First-principles data

Calculations on a freestanding (001)-oriented nonpolar Pbcn HfO$_{2}$ thin film with a thickness of 8 cation layers (clean slab, indexed to a 4.9 × 5.7 × 5.2 Å bulk cell) with one-shot HSE06 on r²SCAN+rVV10 orbitals and geometries (remark: not checked against measurements) yield a specific surface energy (mean of both faces) of 1.65 J/m^2, an energy above the bulk monoclinic (P21/c) polymorph of 425.9 meV per cation and an energy of the parent bulk crystal relative to the bulk monoclinic (P21/c) phase of 65.4 meV per cation.
Calculations on a free-standing (100) film of 6 cation layers cut from polar orthorhombic (Pca21) ZrO2 (polar axis c, bare) with r²SCAN+rVV10 (remark: not checked against measurements) yield a specific surface energy (mean of both faces) of 1.77 J/m^2, an energy above the bulk monoclinic (P21/c) polymorph of 507.6 meV per cation, an energy of the parent bulk crystal relative to the bulk monoclinic (P21/c) phase of 34.8 meV per cation and a magnitude of the vacuum-level step across the film of 0.00 eV.